Computed values

When an interstitial F atom paired with an interstitial C atom (F_i–C_i) in diamond cubic Si (charge 0, spin 1/2, about Cs symmetry, nucleus: Si with 4 Si at 2.34 to 2.36 Å, 3.32 Å from the atom with the most spin, mean of 2 alike) is calculated with PBEsol on HSE06 geometries (remark: sensitive to the k-mesh; the isotropic part lacks core polarization), the ²⁹Si Fermi contact term is -18.2 MHz and the b(²⁹Si) (A∥ = a + 2b) is -3.85 MHz.